reduced-density amorphous InGaZnO4 (ρ = 4.75 g cm⁻³), O atom (bonded to 3 In at 2.08 to 2.12 Å), sample 7, generated by quenching, no defect introduced / LAK on r2SCAN geometries (remark: such values missed their lab check; a learned potential made the glass) / electric quadrupole coupling constant C_Q of the O-17 nucleus: 4.19 MHz